aqueous Si–N bond cleavage by H2O, assisted by H3PO4, in the hydrogen-rich nitride or polysilazane cluster model SiH(NH2)2-NHSiH3, extra explicit waters: 3, etchant: 1 M, mechanism: associative by LC-ωPBE-D3(BJ)/SMD//B3LYP-D4 (remark: this method missed its lab check; probably overstates the barrier, as another protonated group would leave first; ωB97M-V's Si-N barriers are far below those from measured etch rates) -> Gibbs energy barrier at 25 °C (largest rise from the reactants or any minimum reached first, even off the path) 71.4 kJ/mol, log10 of the Eyring rate per bond in s⁻¹ (25 °C, 1 mol/L of etchant) 0.3
gaseous Ti(OH)3⁻, singlet, anion of: trihydroxotitanium by r²SCAN-D4//ωB97X-D3(BJ) -> electronic energy of the triplet relative to the singlet 0.16 eV